Simulation summary

According to DFT-LDA, MnCoZn2 (I4/mmm) has a density of states within about 0.2 eV of the Fermi level of 0.588 states/eV per atom, a mean Fermi velocity of 4.224 10⁵ m/s, a spin polarisation near the Fermi level of -37.09 %, a largest spin moment on one atom of 2.882 μB, a magnetocrystalline anisotropy (positive for an easy axis) of 0.103 meV/atom and a magnetocrystalline anisotropy per volume (positive for an easy axis) of 1.423 MJ/m³.

At the HSE06 hybrid DFT level, Mg3Zn3S2Se4 (P3m1, #156) (2 GPa) shows a theoretical band gap of 2.99 eV.

According to r²SCAN+D3(BJ), WSSe (Pm) has a volume of 19.3 Å³ per atom.

At the r2SCAN meta-GGA level, BaLiBi (P6_3/mmc, #194) shows a volume of 33.8 Å³ per atom.